{"compound": "4H-SiC", "space_group": "P63mc", "system": "interstitial Ir, 4H polytype, charge +2, spin 1/2, about Cs symmetry", "method": "DD-PBE0 on HSE06 geometries", "remark": "this charge is never the stable one; sensitive to the k-mesh", "net spin on all the C atoms [electrons]": 0.28, "net spin on all the Ir atoms [electrons]": 0.44, "net spin on all the Si atoms [electrons]": 0.28}